BaSc2ZrS4 [C2/m]
functional: DFT-PBEsol
remark: doubtful: it includes the strain energy of another functional's geometry
formation energy: -1.83 eV/atom

TiWN₂ [R3̄m], under 3 GPa pressure
functional: WC
density of states within about 0.2 eV of the Fermi level: 0.510 states/eV per atom
mean Fermi velocity: 6.149 10⁵ m/s

ordered W₀.₅Mo₀.₅Se₁.₂₅Te₀.₇₅ [P3m1], applied [112̄0]–[11̄00] shear of +1.2%
functional: DFT (LDA)
remark: doubtful: the gap is so narrow that the bands may be inverted
hole mass (harmonic mean over directions): 1.209 m_e

LiMg₁₄Hf [Amm2]
functional: DFT-PBEsol
formation energy: 0.05 eV/atom

Sr₆CN₂Te [P4/mmm], under 4 GPa pressure
functional: DFT-PBEsol
volume: 23.6 Å³/atom

lanthanum oxide [P6/mmm], P321 before optimization
functional: MACE-MPA-0 (machine-learned potential)
formation energy: -3.36 eV/atom
lab value: La2O3 (hexagonal, P-3m1): formation enthalpy = -428.7 kcal/mol (298.15 K)

Ag₃Cd [Pnnm], biaxial ε_∥ = +0.5%, (100) plane
functional: DFT-PBE
density of states within about 0.2 eV of the Fermi level: 0.287 states/eV per atom
energy relative to the unstrained cell: 0.362 meV/atom
mean in-plane stress, positive in tension: 0.574 GPa

LiPbTiH6 [I-4m2]
functional: DFT-PBE
largest spin moment on one atom: 0.276 μB